DFT results

r2SCAN run on Sc5ZrCo4 [P4/mmm, #123] finished: plasma energy ħω_p = 2.71 eV, Fermi velocity v_F (rms) = 3.16 ×10⁵ m/s, ρ_0 × λ = 24.4 ×10⁻¹⁶ Ω m², minimum plasma frequency = 0.79 eV, max. plasma freq. = 3.27 eV, ρ × λ (best axis) = 16.9 ×10⁻¹⁶ Ω m²
r2SCAN run on CaPd3 [Pm-3m, #221] finished: plasma energy ħω_p = 4.34 eV, Fermi velocity v_F (rms) = 4.17 ×10⁵ m/s, ρ_0 × λ = 13.6 ×10⁻¹⁶ Ω m²
r2SCAN run on Pd8Ge2As [C2/m, #12] finished: plasma energy ħω_p = 4.57 eV, Fermi velocity v_F (rms) = 6.24 ×10⁵ m/s, ρ_0 × λ = 15.3 ×10⁻¹⁶ Ω m², minimum plasma frequency = 3.44 eV, max. plasma freq. = 5.40 eV, ρ × λ (best axis) = 12.0 ×10⁻¹⁶ Ω m²
r2SCAN run on Ti4TaNb [P-1] finished: plasma energy ħω_p = 2.82 eV, Fermi velocity v_F (rms) = 2.06 ×10⁵ m/s, ρ_0 × λ = 13.9 ×10⁻¹⁶ Ω m², minimum plasma frequency = 2.65 eV, max. plasma freq. = 3.05 eV, ρ × λ (best axis) = 12.1 ×10⁻¹⁶ Ω m²